First-principles data

Q: What does rev-vdW-DF2 give for an antiparallel bilayer of GaSe-type AlTe on InSe in AbbA CbbC stacking (stacking sequence read from the bottom up, capital letters denote anions, lattice-matched by strain) (remark: not checked against measurements)?
A: The electrostatic potential difference (vacuum above minus vacuum below) is 184.8 mV, the interlayer shear phonon frequency with the layers treated as rigid is 14.4 1/cm and the wavenumber of the rigid-layer breathing mode is 23.1 1/cm.

Task: estimate the optB86b-vdW result for a 180°-twisted HfS2 bilayer with AbC AcB stacking (out-of-plane pressure of 2 GPa, stacking labeled bottom to top, anions in uppercase) (remark: not checked against measurements).
Answer: electrostatic potential difference (vacuum above minus vacuum below) 50.1 mV, interlayer shear phonon frequency with the layers treated as rigid 18.4 1/cm, wavenumber of the rigid-layer breathing mode 43.4 1/cm and electrostatic potential offset Δφ of the upper layer relative to the lower (averaged over atomic positions) 37.9 mV

Q: What does rev-vdW-DF2 give for a parallel bilayer of HfS2 on H-MoTe2 in AbA CaB stacking (stacking sequence read from the bottom up, capital letters denote anions, lattice-matched by strain) (remark: not checked against measurements; rough, as the gap is nearly or fully closed)?
A: The electrostatic potential difference (vacuum above minus vacuum below) is -280.8 mV, the interlayer shear phonon frequency with the layers treated as rigid is 9.3 1/cm and the wavenumber of the rigid-layer breathing mode is 27.1 1/cm.

Q: What does HSE06-D3(BJ) on r²SCAN+rVV10 geometries give for a bilayer of α-In2Se3 (fourfold side up) on α-In2Se3 (fourfold side down) in AbBcA BaCcB stacking (at +2% biaxial strain, sites lettered from the bottom, anions in capitals) (remark: not checked against measurements)?
A: The electrostatic potential difference (vacuum above minus vacuum below) is 10.6 mV.